Calculated properties

At the r2SCAN+rVV10 level, one H2O molecule in carbon-bridged OSG (SiCOH) with bridging CH₂:O = 1:3 (model Si₃₂C₁₆O₄₈H₃₂) (most stable site in a single supercell, center 2.22 Å from the nearest unperturbed host atom, shortest guest–host distance d(H–O) = 1.92 Å, static) (remark: the glass is a bond-switching model) shows a rigid-host harmonic frequency ω of guest mode 7 (in descending order of frequency) of 170 cm^-1, a rigid-host harmonic frequency ω of guest mode 8 (in descending order of frequency) of 120 cm^-1 and a rigid-host harmonic frequency ω of guest mode 9 (in descending order of frequency) of 70 cm^-1.

According to HSE06 ΔSCF on r2SCAN geometries, an O atom (neighbours In at 2.08 Å (which has 5 O), In at 2.16 Å (6 O), In at 2.19 Å (6 O); 2.93 Å from the defect) at an O vacancy holding one H (charge -1; as H on metal; the missing O was bonded to 1 In and 2 Ga; nearest metals Ga at 1.8 Å, In at 2.1 Å, Ga at 2.7 Å, In at 3.2 Å and Zn at 3.3 Å) in amorphous multicomponent oxide with In, Ga and Zn cations in a mole ratio of 2:1:1 (remark: not checked against measurements; a learned potential made the glass; it may ionize in a larger cell; metals trap two of the electrons, and in HSE06 such forms are almost never as stable as charge +1; includes a lasting rearrangement of the glass; without the cell's charged background, about 0.2 eV higher per unit of positive charge) has a ΔEB(O 1s) with respect to the pristine-film O average of -0.91 eV.